According to hybrid DFT (HSE06), Sc adatom on a freestanding 2H-MoTe2 monolayer (remark: the defect holds the carrier little better than the perfect sheet does; the same atoms are lower as another defect; a charge is only barely stable; such values missed their lab check) has a transition level ε(0/−) measured from the VBM of 1.50 eV, a transition level ε(0/−) measured down from the CBM of 0.07 eV and an ε(0/-1) vs. vacuum of -3.72 eV. According to r2SCAN+rVV10//rev-vdW-DF2, *HfNBr2 + *H → *HfNBr + *HBr on the mixed Hf/N-terminated HfN(100) surface (remark: the same calculation in rev-vdW-DF2 missed its lab check; freeing the products takes more than this barrier; a much lower path may exist; the path's real top is probably higher; only an estimate, as no saddle converged; a reactant or product has no intact minimum) has a transition-state energy relative to the separately adsorbed reactants of 3.34 eV. At the r2SCAN + T-matrix and Boltzmann transport level, interstitial As (As_i) in ZnO (zinc(II) oxide) (+3 charge state, 1 × 10²⁰ defects per cm³, excluding scattering by free carriers, isotropic average) (remark: this method missed its lab check on dopants that give free carriers; the defect's scattering is probably a little low; its structure depends on the supercell's size) shows a lattice thermal conductivity κ_L at 300 K with the defect modeled as a massless force-constant perturbation of 20.7 W/(m·K). At the r2SCAN ΔSCF level, Al incorporated on the Si sublattice adjacent to Ti incorporated on the Si sublattice (AlSi–TiSi) in β-trisilicon tetranitride in P6_3/m (charge -1, atom: N with 1 Si at 1.69 Å, 1 Al at 1.83 Å and 1 Ti at 1.83 Å, 1.8 Å from the defect) (remark: such values missed their lab check) shows a N 1s binding energy shift with respect to the corresponding site in the pristine bulk of -1.67 eV, a N 1s core-level shift with respect to the site-averaged pristine bulk value of -1.57 eV, a N 1s BE shift due to initial-state effects, relative to the same lattice site in the pristine bulk of -1.23 eV and a final-state relaxation contribution to the N 1s BE shift from the perfect-lattice value at the same site of -0.44 eV. According to ωB97M-V/SMD//B3LYP-D4, the first intermediate of F⁻ attack on the Si-N bond of the silicon nitride cluster model Si(NH2)2(OH)-NHSiH3 in aqueous solution (1 further explicit water, etchant at 1 mol/L, associative path; at this point: adduct) has a Wiberg bond order (WBO) of the silicon–nitrogen bond to the leaving group of 0.72, an IAO-derived charge of the silicon center of 1.78 e, an IAO-derived partial atomic charge on the N being displaced of -1.18 e and a bond order (Wiberg) of the new Si–F linkage of 0.41. At the rev-vdW-DF2 level, the band of the O-H stretch of hydrogen-bonded OH bonded to Si (the lower in wavenumber of 2 such; one mode per cell) at the reacting site before the step O-Ru(C5H5)(CO)2* + H2O → O-Ru(OH)(CO)2* + CpH (earlier: RuCpEt(CO)2 binds at O-H and loses Et as C2H6) on α-cristobalite SiO2(101) with 4.9 single silanols per nm² (1.6 nm² cell) (remark: not checked against measurements) shows an IR intensity per cell with the field normal to the surface of 26 km/mol. According to DFT (r2SCAN), N on Ga's site in wurtzite GaN in P63mc (charge +3, Cs symmetry, local vibrational mode: the highest of 6, mainly a stretch of N-N) has a harmonic wavenumber of 1126 cm^-1, a ν̃_harm (¹⁴N → ¹⁵N at the defect's N) of 1103 cm^-1 and a vibrational frequency in the harmonic approximation with an N at 1.31 Å from the defect's N labeled as ¹⁵N rather than ¹⁴N of 1114 cm^-1. According to transition-state theory on rev-vdW-DF2//r2SCAN+rVV10, the etch step CHF3(g) → CHF2 (on 1 Ge) + F (on 1 Si) (CHF3 breaking its C-F bond) on adsorbate-free Si0.5Ge0.5(100)-p(2×2) (buckled dimers) (1.22 nm² surface cell) (remark: not checked against measurements; one random arrangement of the alloy) has a log10 of the rate of passage through the TS in s⁻¹ per free site from the gas-phase reactant at 1 Torr and 25 °C of -5.6, a log10 of the rate of passage through the TS in s⁻¹ per free site from the gas-phase reactant at 1 Torr and 250 °C of -2.4, a log10 of the rate of passage through the TS in s⁻¹ per free site from the gas-phase reactant at 1 Torr and 600 °C of -0.5, a base-10 logarithm of the first-order rate constant in s⁻¹ for reaction of the adsorbed reactant at 25 °C of 1.6 and a base-10 logarithm of the first-order rate constant in s⁻¹ for reaction of the adsorbed reactant at 250 °C of 5.9. At the DFT (r2SCAN) level, Al incorporated on the Zn sublattice adjacent to Li incorporated on the Zn sublattice (AlZn–LiZn) in ZnSe (zinc(II) selenide) (charge 0, Cs symmetry, local vibrational mode: the 4th highest of 6, shared by the defect's Al and Li) shows a harmonic wavenumber of 358 cm^-1. At the HSE06 + transition-state theory with r2SCAN prefactors level, oxygen vacancy occupied by one hydrogen atom in low-density amorphous InGaZnO4 (ρ = 4.75 g/cm³) (site-averaged) (remark: a learned potential made the glass; not checked against measurements) shows a lg(k/s⁻¹) for the lowest-barrier H jump from metal to metal at 100 °C in charge state +1 of -6.8 and a lg(k/s⁻¹) for the lowest-barrier H jump from metal to metal at 250 °C in charge state +1 of -0.9. According to r2SCAN+rVV10, the reaction Al(acnac)* + 2 F* → Al vacancy + AlF2(acnac)(g) (acnac = 4-iminopent-2-en-2-olate) at a top Al atom (originally bonded to 3 F and 3 O) on fluorinated alpha-Al2O3(0001), 10.2 F/nm² (on a reconstructed surface, cell area 1.37 nm²) (remark: not checked against measurements; the surface has many rebuilt forms, and lower ones may exist) has an energy change on desorption of the etch product of 5.59 eV. According to ωB97M-V/C-PCM//B3LYP-D4, the aqueous oxidation of the Si-Si bond of SiH-Si at a corner of a ten-atom cage cut from silicon and capped with H, as on a (111) face (a cluster model of silicon) by H2SO5 (microsolvated by 3 additional waters, 1 M etchant with its components preassociated, oxidation in a single step) (remark: this method missed its lab check) has a Gibbs free energy of activation ΔG‡ at 25 °C for the greatest climb from the reactants or any previously reached minimum of 160.7 kJ/mol and a log10 of the Eyring rate constant per bond (s⁻¹) at 25 °C and 1 M preassociated etchant of -15.4.